r2SCAN run on monoclinic Pt4Mg8YCaSr2 in Cm finished: mean distance from Ca to its 13 nearest neighbours = 3.394 Å, mean distance from Y to its 13 nearest neighbours = 3.373 Å